Calculated properties

tetragonal Ba1 Ni1 P2 V1 (I-4m2, no. 119) / optB88-vdW (remark: doubtful: it includes the strain energy of another functional's geometry) / E<sub>form</sub>: -0.9 eV/atom
PrNiB2 (Amm2) / r²SCAN (remark: not the ground state) / E<sub>form</sub>: -0.4 eV/atom
monoclinic Hf1 Sn2 Ti1 Zr4 (C2/m, no. 12) / r²SCAN / E<sub>form</sub>: -0.3 eV/atom
trigonal N2 Ta1 Ti1 (P31m, no. 157) / HSE / E<sub>form</sub>: -1.4 eV/atom
trigonal Al1 Bi2 Ga3 P2 (P3m1, no. 156) / PBEsol+D3(BJ) (remark: doubtful: it includes the strain energy of another functional's geometry) / E<sub>form</sub>: 0.0 eV/atom
tetragonal Pt1 Si3 Sr1 (I4mm, no. 107) / GGA-PBEsol / E<sub>form</sub>: -0.7 eV/atom
tetragonal Cu5 Pd1 Sn2 (I4/mmm, no. 139) / mBEEF (remark: doubtful: it includes the strain energy of another functional's geometry) / E<sub>form</sub>: -0.1 eV/atom
cubic Al1 Cu4 Hf1 (F-43m, no. 216) / GGA-PBEsol / E<sub>form</sub>: -0.2 eV/atom
trigonal Al2 Ga1 N6 Sc3 (P3m1, no. 156) / r²SCAN / E<sub>form</sub>: -1.5 eV/atom
orthorhombic Au1 Ni2 Sr2 (Immm, no. 71) / r²SCAN / E<sub>form</sub>: -0.2 eV/atom
orthorhombic Al2 Ga1 P3 (Immm, no. 71) / WC (remark: doubtful: it includes the strain energy of another functional's geometry) / E<sub>form</sub>: -0.3 eV/atom
orthorhombic Al3 As1 B1 P1 Sb2 (Amm2, no. 38) / HSE / E<sub>form</sub>: -0.1 eV/atom
MgLaNO (Pmc21) / r²SCAN / E<sub>form</sub>: -2.1 eV/atom
tetragonal N1 O2 Sr1 V1 (P4mm, no. 99) / HSE / E<sub>form</sub>: -2.2 eV/atom
AlB2-type HfB2 (P6/mmm) / r2SCAN+SOC / E<sub>form</sub>: -1.1 eV/atom; vs experimental value: formation enthalpy -80 kcal/mol (298 K)
WMoGe2Si2 (Cm) / SCAN (remark: doubtful: it includes the strain energy of another functional's geometry) / E<sub>form</sub>: -0.2 eV/atom